DFT results

## tetragonal polymorph of Hf₀.₅Zr₀.₅O₂ (P42/nmc) with 6.25% of its cation sites taken by Sc and 3.12% by W, zero stress, one Zr₁₅Hf₁₄Sc₂WO₆₄ special quasirandom structure (SQS)
HSE06 on r2SCAN+rVV10 geometries results
remark: not checked against measurements
calculated band-gap energy (counting any defect levels): 4.3 eV

## gaseous MoH(CH3CH2O)Cp2
ωB97X-D3(BJ) results
dipole moment μ: 2.63 D

## (100)-cut slab of B1-MgO (Fm-3m) with 7 cationic layers and vacuum on both sides, 3×3 cell, bare, 1 Sr_Mg per 79 Å² cell, dopants in the middle layers
r2SCAN+rVV10 results
remark: not checked against measurements
solution energy (taking up rock-salt SrO and giving off rock-salt MgO): 2.923 eV per Sr
magnitude of the doping-induced change in the vacuum-level step: 0.00 eV

## polar Pca2₁ phase of ZrO₂ with 6.25 cat.% Sc and 3.12 cat.% W, fully relaxed, one Zr₂₉Sc₂WO₆₄ SQS, uniform shift-across (SA) switching path through Pbcm, O passing through the cation planes
DFT-LDA results
remark: not checked against measurements
transition-state energy for polarization switching, relative to the initial polar state: 131.2 meV per formula unit
relative energy of the reversed state (initial state = 0, dopants not redistributed): 1.0 meV per formula unit
Ps = ΔP/2 along the c axis: 66.9 μC/cm²